We ran vdW-DF-cx on Sr2PdH4 in I4/mmm and found that its enthalpy of formation is -0.68 eV/atom. When NbHfSe2Te2 in Cm, #8 is calculated with r²SCAN+D3(BJ), the enthalpy of formation is -0.96 eV/atom. When Ga2AlN2P in Imm2, #44 is calculated with RPA@r²SCAN, the enthalpy of formation is -0.63 eV/atom. We ran HSE06 on CuHf3 in P4/mmm, #123 and found that its enthalpy of formation is -0.04 eV/atom.